Relaxed structures from a DFT study of Si on Al's site at the Al core of the 30° Shockley partial in AlAs (F-43m)

They can include metastable forms and reference structures, such as a clean host or a free molecule. Learned potentials proposed many of the starting structures, and made any amorphous part.

The defect in the perfect supercell (Al287As288Si, charge -1), relaxed in r2SCAN:
576
Lattice="20.8685 -19.675 0 20.8685 19.675 0 0 0 16.0646" pbc="T T T"
As 20.869 -17.217 -0.002
As 16.231 -13.941 -0.001
As 23.19 -13.936 -0.001
Al 18.55 -13.12 -0.001
Al 25.51 -13.112 -0.001
As 18.551 -10.66 -0.001
As 25.515 -10.654 0
Al 13.913 -9.839 -0.001
Al 20.871 -9.839 -0.001
Al 27.833 -9.816 0.001
As 13.913 -7.379 -0.002
As 20.87 -7.379 0
As 27.842 -7.362 0.019
Al 16.232 -6.56 -0.001
Al 23.192 -6.561 0.001
Al 30.197 -6.534 0.014
As 16.231 -4.1 -0.001
As 23.187 -4.101 0.001
As 30.11 -4.074 0.011
As 37.099 -4.096 0.006
Al 18.551 -3.28 -0.001
Al 25.509 -3.282 0.004
Al 32.456 -3.332 0.014
As 25.507 -0.821 0.002
As 32.452 -0.838 0.019
Al 20.87 0 -0.001
Al 27.828 -0.002 0.004
Al 34.764 -0.015 0
As 6.957 2.46 -0.002
As 27.825 2.46 0
As 34.78 2.45 -0.001
Al 30.146 3.275 0
As 30.144 5.737 -0.002
Al 32.463 6.555 -0.002
As 11.591 9.017 0.006
Al 19.709 -16.397 2.007
As 19.711 -13.937 2.007
As 26.665 -13.938 2.007
Al 15.072 -13.12 2.007
Al 22.03 -13.117 2.007
As 15.073 -10.659 2.007
As 22.03 -10.658 2.007
As 28.979 -10.66 2.008
Al 10.435 -9.839 2.006
Al 17.392 -9.84 2.007
Al 24.351 -9.837 2.007
As 10.435 -7.379 2.006
As 17.391 -7.38 2.007
As 24.342 -7.378 2.014
As 31.282 -7.397 2.044
Al 12.754 -6.559 2.006
Al 19.711 -6.56 2.008
Al 26.663 -6.561 2.01
Al 33.585 -6.533 1.964
As 5.797 -4.099 2.005
As 12.754 -4.099 2.006
As 19.709 -4.101 2.008
As 26.655 -4.1 2.018
As 33.631 -4.074 2.042
Al 8.115 -3.278 2.006
Al 15.072 -3.279 2.007
Al 22.029 -3.281 2.009
Al 28.97 -3.27 2.019
Al 35.941 -3.274 2.021
As 1.158 -0.822 2.006
As 8.116 -0.819 2.006
As 15.072 -0.82 2.006
As 22.029 -0.821 2.007
As 28.981 -0.811 2.018
As 35.941 -0.815 2.007
Al 3.476 -0.001 2.006
Al 10.435 0.003 2.006
Al 17.391 0.001 2.005
Al 24.349 -0.002 2.009
Al 31.304 0.003 2.011
Al 38.258 -0.002 2.006
As 3.478 2.458 2.006
As 10.436 2.461 2.006
As 17.391 2.46 2.002
As 24.348 2.459 2.006
As 31.301 2.464 2.013
As 38.26 2.459 2.007
Al 5.796 3.28 2.007
Al 12.755 3.283 2.005
Al 19.71 3.28 2.004
Al 26.667 3.279 2.008
Al 33.622 3.274 2.006
As 12.755 5.74 2.004
As 19.709 5.739 2
As 26.666 5.739 2.006
As 33.623 5.736 2.007
Al 8.116 6.56 2.007
Al 15.071 6.572 1.997
Al 22.027 6.559 2.002
Al 28.985 6.557 2.007
As 15.062 9.032 1.987
As 22.028 9.018 1.999
As 28.985 9.017 2.005
Al 10.429 9.834 2.022
Al 17.383 9.842 1.991
Al 24.345 9.837 2.003
As 17.374 12.301 1.987
As 24.346 12.297 2.001
Al 19.696 13.113 1.996
Al 26.663 13.116 2.004
As 19.708 15.573 2.004
Al 22.024 16.393 2.004
As 20.869 -17.217 4.015
Al 23.187 -16.396 4.015
As 16.232 -13.938 4.015
As 23.188 -13.937 4.015
Al 18.55 -13.119 4.015
Al 25.508 -13.115 4.016
As 11.595 -10.658 4.014
As 18.551 -10.659 4.016
As 25.507 -10.657 4.017
Al 13.913 -9.839 4.015
Al 20.871 -9.839 4.016
Al 27.828 -9.835 4.018
As 13.913 -7.379 4.015
As 20.867 -7.379 4.018
As 27.814 -7.376 4.026
Al 9.275 -6.558 4.014
Al 16.232 -6.56 4.016
Al 23.187 -6.56 4.021
Al 30.137 -6.565 4.036
As 9.276 -4.099 4.014
As 16.231 -4.1 4.015
As 23.183 -4.1 4.02
As 30.144 -4.1 4.019
As 37.104 -4.104 4.019
Al 4.636 -3.28 4.013
Al 11.594 -3.278 4.014
Al 18.551 -3.28 4.015
Al 25.503 -3.28 4.024
Al 32.466 -3.272 4.036
As 4.638 -0.82 4.014
As 11.594 -0.819 4.014
As 18.55 -0.821 4.013
As 25.505 -0.819 4.02
As 32.456 -0.812 4.026
As 39.418 -0.823 4.014
Al 6.956 0.001 4.015
Al 13.913 0.002 4.014
Al 20.87 -0.001 4.015
Al 27.825 0.003 4.023
Al 34.779 -0.005 4.018
As 6.957 2.46 4.015
As 13.914 2.46 4.013
As 20.87 2.458 4.012
As 27.823 2.463 4.019
As 34.78 2.458 4.016
Al 9.276 3.283 4.015
Al 16.232 3.283 4.009
Al 23.189 3.279 4.014
Al 30.144 3.28 4.02
Al 37.099 3.275 4.016
As 9.277 5.74 4.015
As 16.231 5.741 4.004
As 23.188 5.738 4.011
As 30.143 5.74 4.017
Al 11.599 6.56 4.016
Al 18.549 6.562 4.006
Al 25.506 6.558 4.013
Al 32.463 6.556 4.015
As 11.6 9.014 4.02
As 18.547 9.02 4
As 25.507 9.018 4.011
Al 20.865 9.837 4.006
Al 27.825 9.837 4.013
Al 13.913 9.859 4.004
As 13.89 12.312 4.001
As 20.866 12.296 4.003
As 27.826 12.297 4.012
Al 16.21 13.109 4.004
Al 23.183 13.115 4.008
As 23.187 15.575 4.012
Al 18.549 16.39 4.015
Al 20.866 19.672 4.014
Al 19.708 -16.399 6.023
As 19.71 -13.938 6.024
As 26.668 -13.935 6.024
Al 15.072 -13.12 6.024
Al 22.029 -13.118 6.024
As 15.073 -10.659 6.024
As 22.029 -10.658 6.025
As 28.988 -10.655 6.026
Al 10.435 -9.839 6.023
Al 17.392 -9.84 6.024
Al 24.349 -9.838 6.026
As 10.435 -7.379 6.022
As 17.39 -7.38 6.025
As 24.345 -7.378 6.03
As 31.307 -7.377 6.035
Al 12.754 -6.559 6.023
Al 19.71 -6.56 6.026
Al 26.666 -6.559 6.036
Al 33.633 -6.568 6.028
As 5.798 -4.099 6.021
As 12.753 -4.099 6.023
As 19.707 -4.1 6.025
As 26.665 -4.098 6.03
As 33.621 -4.104 6.035
Al 8.116 -3.278 6.022
Al 15.072 -3.28 6.023
Al 22.027 -3.28 6.027
Al 28.989 -3.283 6.028
Al 35.94 -3.288 6.027
As 1.159 -0.821 6.022
As 8.116 -0.819 6.023
As 15.072 -0.821 6.022
As 22.027 -0.82 6.025
As 28.983 -0.821 6.029
As 35.939 -0.825 6.025
Al 3.477 0 6.023
Al 10.435 0.002 6.023
Al 17.392 0 6.021
Al 24.347 0 6.027
Al 31.303 -0.002 6.036
Al 38.256 -0.006 6.024
As 3.479 2.459 6.023
As 10.436 2.46 6.023
As 17.392 2.458 6.017
As 24.346 2.46 6.024
As 31.302 2.46 6.029
As 38.259 2.456 6.023
Al 5.798 3.281 6.023
Al 12.756 3.281 6.022
Al 19.71 3.28 6.019
Al 26.665 3.281 6.026
Al 33.622 3.275 6.025
As 12.757 5.737 6.023
As 19.71 5.738 6.014
As 26.665 5.74 6.023
As 33.622 5.737 6.024
Al 8.12 6.563 6.024
Al 15.075 6.563 6.014
Al 22.028 6.559 6.018
Al 28.984 6.558 6.025
As 15.073 9.017 6.005
As 22.029 9.017 6.014
As 28.984 9.018 6.023
Al 10.443 9.84 6.028
Al 17.39 9.838 6.012
Al 24.346 9.838 6.018
As 17.391 12.296 6.005
As 24.348 12.297 6.016
Al 19.706 13.112 6.014
Al 26.665 13.116 6.02
As 19.711 15.573 6.022
Al 22.026 16.393 6.022
As 20.869 -17.218 8.031
Al 23.187 -16.396 8.031
As 16.232 -13.94 8.032
As 23.189 -13.937 8.032
Al 18.55 -13.119 8.032
Al 25.509 -13.115 8.033
As 11.594 -10.659 8.031
As 18.551 -10.659 8.033
As 25.51 -10.656 8.034
Al 13.913 -9.839 8.032
Al 20.871 -9.839 8.033
Al 27.832 -9.834 8.036
As 13.912 -7.38 8.031
As 20.869 -7.379 8.035
As 27.833 -7.375 8.041
Al 9.275 -6.558 8.03
Al 16.231 -6.56 8.033
Al 23.19 -6.56 8.038
Al 30.162 -6.563 8.047
As 9.275 -4.099 8.03
As 16.23 -4.1 8.032
As 23.187 -4.099 8.035
As 30.145 -4.101 8.037
As 37.098 -4.108 8.034
Al 4.638 -3.279 8.03
Al 11.594 -3.278 8.031
Al 18.549 -3.28 8.032
Al 25.508 -3.281 8.037
Al 32.472 -3.296 8.048
As 4.638 -0.819 8.031
As 11.594 -0.82 8.031
As 18.549 -0.821 8.03
As 25.506 -0.82 8.035
As 32.462 -0.83 8.041
As 39.417 -0.825 8.031
Al 6.956 0.002 8.031
Al 13.914 0 8.03
Al 20.869 0.001 8.032
Al 27.827 -0.002 8.036
Al 34.78 -0.009 8.035
As 6.958 2.461 8.031
As 13.915 2.457 8.029
As 20.868 2.46 8.029
As 27.824 2.459 8.034
As 34.781 2.454 8.033
Al 9.277 3.284 8.031
Al 16.233 3.28 8.026
Al 23.187 3.28 8.031
Al 30.145 3.276 8.038
Al 37.099 3.274 8.032
As 9.279 5.741 8.032
As 16.234 5.735 8.022
As 23.187 5.739 8.028
As 30.143 5.737 8.034
Al 11.6 6.566 8.031
Al 18.551 6.559 8.023
Al 25.505 6.56 8.03
Al 32.463 6.555 8.033
As 11.602 9.022 8.035
As 18.555 9.014 8.017
As 25.506 9.019 8.028
Al 13.928 9.841 8.023
Al 20.869 9.837 8.022
Al 27.824 9.838 8.03
As 13.916 12.294 8.029
As 20.873 12.296 8.021
As 27.825 12.297 8.029
Al 16.232 13.1 8.023
Al 23.187 13.115 8.025
As 23.19 15.575 8.029
Al 18.544 16.387 8.03
Al 20.865 19.671 8.031
Al 19.708 -16.399 10.04
As 19.71 -13.939 10.04
As 26.669 -13.934 10.04
Al 15.072 -13.121 10.04
Al 22.03 -13.117 10.04
As 15.072 -10.66 10.04
As 22.032 -10.658 10.041
As 28.992 -10.654 10.041
Al 10.434 -9.839 10.039
Al 17.391 -9.84 10.04
Al 24.353 -9.837 10.043
As 10.434 -7.379 10.039
As 17.391 -7.38 10.041
As 24.353 -7.378 10.045
As 31.343 -7.373 10.035
Al 12.753 -6.559 10.039
Al 19.71 -6.56 10.042
As 5.798 -4.098 10.038
As 12.753 -4.099 10.039
As 19.708 -4.1 10.04
As 26.666 -4.1 10.044
As 33.63 -4.14 10.035
Al 8.116 -3.278 10.039
Al 15.072 -3.279 10.04
Al 22.028 -3.28 10.041
Al 28.987 -3.282 10.042
Al 35.935 -3.294 10.05
As 1.159 -0.821 10.039
As 8.116 -0.819 10.039
As 15.072 -0.821 10.039
As 22.027 -0.82 10.04
As 28.985 -0.821 10.044
As 35.94 -0.829 10.041
Al 3.476 0 10.039
Al 10.435 0.003 10.039
Al 17.391 0 10.038
Al 24.347 0 10.042
Al 38.255 -0.009 10.041
As 3.479 2.46 10.039
As 10.436 2.461 10.039
As 17.391 2.458 10.035
As 24.346 2.46 10.039
As 31.304 2.452 10.044
As 38.259 2.454 10.04
Al 5.798 3.282 10.04
Al 12.756 3.282 10.037
Al 19.709 3.281 10.037
Al 26.665 3.28 10.04
Al 33.622 3.271 10.043
As 12.759 5.737 10.035
As 19.709 5.739 10.034
As 26.665 5.74 10.038
As 33.622 5.734 10.04
Al 8.122 6.564 10.041
Al 15.077 6.565 10.03
Al 22.026 6.56 10.035
Al 28.984 6.557 10.041
As 15.078 9.012 10.027
As 22.028 9.018 10.033
As 28.984 9.018 10.039
Al 17.387 9.84 10.021
Al 24.344 9.838 10.036
As 17.398 12.294 10.027
As 24.348 12.297 10.034
Al 19.704 13.11 10.029
Al 26.665 13.117 10.037
As 19.713 15.571 10.034
Al 22.026 16.393 10.036
Al 26.677 -6.561 10.052
Al 33.711 -6.622 10.12
Al 31.309 -0.012 10.053
Al 10.446 9.847 10.05
As 20.868 -17.219 12.047
Al 23.187 -16.396 12.047
As 16.231 -13.942 12.048
As 23.191 -13.936 12.048
Al 18.55 -13.12 12.048
Al 25.511 -13.112 12.048
As 11.594 -10.659 12.047
As 18.551 -10.66 12.048
Al 13.913 -9.84 12.047
Al 20.871 -9.839 12.049
As 13.912 -7.38 12.047
As 20.871 -7.379 12.049
Al 9.274 -6.558 12.047
Al 16.231 -6.56 12.048
Al 30.174 -6.55 12.023
As 9.275 -4.099 12.047
As 16.231 -4.1 12.048
As 23.185 -4.1 12.049
As 37.107 -4.14 12.035
Al 4.636 -3.279 12.046
Al 11.594 -3.278 12.047
Al 18.55 -3.279 12.048
Al 32.464 -3.313 12.025
As 4.638 -0.819 12.047
As 11.594 -0.819 12.047
As 18.55 -0.82 12.047
As 25.506 -0.821 12.049
As 39.414 -0.831 12.048
Al 6.957 0.003 12.047
Al 13.913 0.002 12.047
Al 20.869 0 12.048
As 6.959 2.462 12.047
As 13.914 2.459 12.046
As 20.869 2.459 12.046
As 27.824 2.461 12.048
Al 9.278 3.288 12.047
Al 16.233 3.282 12.043
Al 23.187 3.28 12.047
Al 37.097 3.271 12.048
As 9.284 5.746 12.048
As 16.233 5.736 12.038
As 23.187 5.739 12.044
As 30.144 5.736 12.048
Al 11.606 6.574 12.041
Al 18.548 6.565 12.041
Al 25.505 6.559 12.046
Al 32.462 6.555 12.048
As 11.635 9.024 12.035
As 18.546 9.021 12.038
As 25.506 9.018 12.044
Al 20.862 9.838 12.04
Al 27.824 9.837 12.046
Al 13.937 9.959 12.005
As 20.872 12.296 12.037
As 27.825 12.297 12.046
Al 16.124 13.052 12.005
Al 23.185 13.116 12.042
As 23.188 15.576 12.045
Al 18.538 16.379 12.04
Al 20.862 19.669 12.047
As 25.515 -10.653 12.051
Al 27.84 -9.831 12.051
As 27.845 -7.372 12.06
Al 23.193 -6.56 12.053
As 30.137 -4.095 12.056
Al 25.506 -3.282 12.051
As 32.463 -0.843 12.061
Al 27.827 0.001 12.05
Al 34.779 -0.018 12.051
As 34.78 2.448 12.05
Al 30.146 3.274 12.052
As 13.825 12.358 12.207
As 31.295 -7.391 14.043
As 33.629 -4.089 14.046
Al 35.964 -3.313 14.04
As 19.709 5.74 14.05
Al 15.073 6.573 14.04
As 15.065 9.023 14.011
As 22.027 9.018 14.049
Al 10.474 9.825 14.04
Al 17.378 9.846 14.047
As 17.384 12.302 14.01
Al 19.696 13.111 14.039
Al 19.706 -16.401 14.055
As 19.71 -13.94 14.055
As 26.672 -13.931 14.056
Al 15.072 -13.121 14.055
Al 22.029 -13.118 14.056
As 15.072 -10.66 14.055
As 22.031 -10.658 14.056
As 29.003 -10.642 14.06
Al 10.435 -9.839 14.055
Al 17.391 -9.84 14.056
Al 24.352 -9.836 14.058
As 10.435 -7.379 14.055
As 17.391 -7.38 14.056
As 24.355 -7.377 14.059
Al 12.753 -6.559 14.055
Al 19.711 -6.56 14.057
Al 26.682 -6.563 14.075
As 5.797 -4.099 14.054
As 12.753 -4.099 14.055
As 19.709 -4.1 14.056
As 26.659 -4.102 14.057
Al 8.115 -3.278 14.055
Al 15.072 -3.279 14.056
Al 22.029 -3.281 14.058
Al 28.974 -3.272 14.066
As 1.159 -0.821 14.054
As 8.116 -0.819 14.055
As 15.072 -0.82 14.055
As 22.029 -0.821 14.056
As 28.984 -0.814 14.057
As 35.931 -0.844 14.059
Al 3.477 0.001 14.054
Al 10.435 0.003 14.055
Al 17.391 0.002 14.055
Al 24.349 -0.002 14.058
Al 31.312 -0.014 14.074
Al 38.248 -0.013 14.055
As 3.481 2.461 14.055
As 10.436 2.461 14.054
As 17.391 2.46 14.053
As 24.347 2.459 14.055
As 31.304 2.451 14.058
As 38.257 2.45 14.055
Al 5.8 3.284 14.055
Al 12.755 3.285 14.053
Al 19.709 3.282 14.053
Al 26.666 3.278 14.057
Al 33.621 3.272 14.057
As 12.756 5.741 14.051
As 26.666 5.739 14.054
As 33.622 5.734 14.055
Al 8.124 6.573 14.055
Al 22.026 6.56 14.052
Al 28.985 6.557 14.055
As 28.984 9.017 14.054
Al 24.344 9.838 14.052
As 24.346 12.297 14.052
Al 26.663 13.116 14.054
As 19.708 15.573 14.05
Al 22.023 16.393 14.052
Si 32.975 -6.104 15.181
Al 13.909 9.824 16.019
Al 16.243 13.124 16.018
Al 23.187 -16.395 16.063
As 11.595 -10.659 16.063
Al 9.275 -6.558 16.063
As 9.275 -4.099 16.063
Al 4.635 -3.28 16.062
Al 11.594 -3.278 16.063
As 4.637 -0.82 16.062
As 11.594 -0.819 16.063
As 18.551 -0.821 16.063
As 39.417 -0.822 16.062
Al 6.955 0.002 16.063
Al 13.913 0.003 16.063
As 13.914 2.46 16.061
As 20.869 2.459 16.061
Al 9.276 3.283 16.062
Al 16.231 3.287 16.059
Al 23.188 3.279 16.063
Al 37.097 3.272 16.063
As 9.277 5.741 16.063
As 16.229 5.744 16.053
As 23.188 5.738 16.06
Al 11.598 6.561 16.06
Al 18.547 6.563 16.057
Al 25.506 6.558 16.062
As 18.548 9.019 16.052
As 25.506 9.018 16.06
Al 20.864 9.839 16.056
Al 27.824 9.837 16.062
As 13.932 12.283 16.06
As 20.862 12.298 16.053
As 27.825 12.297 16.061
Al 23.18 13.115 16.058
As 23.187 15.575 16.06
Al 18.549 16.391 16.059
Al 20.866 19.672 16.061
